DFT results

formula & symmetry & system & functional & result \\
\hline
Ni8AuAgSn2 & P3m1 & - & PBEsol & formation energy -0.02 eV per atom \\
intermetallic Nb2RhCu3Al2 & P3m1, #156 & cell parameters taken from Hf2RhCu3Al2 & r²SCAN & mean distance to the nearest neighbour 2.564 Å; mean distance from the Nb site to its 14 nearest neighbours 2.923 Å \\
ZrSnSe2Te2 & P-3m1, #164 & - & rev-vdW-DF2 & formation energy -0.65 eV per atom \\
GeSn3S5Te3 & P3m1, #156 & cell parameters taken from ZrSn3S5Te3 & r²SCAN+D3(BJ) & density of states within about 0.4 eV of the Fermi level 0.282 states/eV per atom \\